Calculated properties

1. IrLaSbO6 (P-31m, No. 162): optB88-vdW D(E) averaged from about 0.4 eV below to about 0.4 eV above EF 0.349 states/eV per atom, spin polarization near the Fermi level -30.13 %, largest atomic spin magnetic moment 0.573 μ_B
2. YAsTe (Pnma, No. 62), +4.5% shear strain between [001] and [100]: PBEsol strain-induced change in total energy 4.147 meV per atom, τ 1.456 GPa